a-InGaZnO4 (low density, 5.53 g/cc), In atom (bonded to 5 O; 3.70 Å from the defect) at interstitial H (charge -1; as H on metal; nearest metals Zn at 1.6 Å, Zn at 1.7 Å, Zn at 2.9 Å, Zn at 3.1 Å and In at 3.3 Å); LAK on r2SCAN geometries (remark: such values missed their lab check, which had only other elements; a learned potential made the glass; usually not the lowest form at this charge); ¹¹⁵In NMR quadrupolar coupling parameter C_Q: 279 MHz